Computed values

Al2Se3 (Cc, monoclinic) / r²SCAN / mass per unit volume: 3.81 g cm⁻³ / energy relative to competing phases: -44 meV per atom / atomization energy per atom: 3.96 eV/atom [experiment: density 3.91 g/cm³ (monoclinic); Al2Se3 (phase not stated): cohesive energy 3.93 eV per atom (heats of formation)]
Ba3V2O8 (R-3m, rhombohedral) / r²SCAN / mass per unit volume: 5.16 g cm⁻³ / energy relative to competing phases: -141 meV per atom / atomization energy per atom: 6.08 eV/atom [experiment: density 5.14 g/cm³ (hexagonal, 298 K)]
InAl2N3 (Cmc21, orthorhombic) / r2SCAN+rVV10 / mass per unit volume: 4.94 g cm⁻³ / energy relative to competing phases: 5 meV per atom / atomization energy per atom: 5.25 eV/atom
Y3BiO6 (R-3, rhombohedral) / r²SCAN / mass per unit volume: 6.11 g cm⁻³ / energy relative to competing phases: 90 meV per atom / atomization energy per atom: 6.31 eV/atom